Computed values

ωB97M-V/SMD//B3LYP-D4 run on fourth transition state in the aqueous cleavage of the Si-O bond of Si(NH2)2(OH)-OSiH3 (a cluster model of silicon oxynitride) by HF2⁻ with NH4⁺, 3 further explicit waters, etchant at 1 mol/L, its parts already together, associative path; at this point: Si-O breaks finished: WBI of the Si–O bond to the leaving group = 0.09, central Si atomic charge (IAO) = 1.93 e, IAO-derived partial atomic charge on the O being displaced = -1.06 e
ωB97M-V/SMD//B3LYP-D4 run on the first intermediate in the aqueous cleavage of the Si-O bond of SiF3-OSiH3 (a cluster model of SiO2) by OH⁻, 4 further explicit waters, etchant at 1 mol/L, associative path; at this point: adduct finished: WBI of the Si–O bond to the leaving group = 0.67, central Si atomic charge (IAO) = 1.99 e, IAO-derived partial atomic charge on the O being displaced = -1.03 e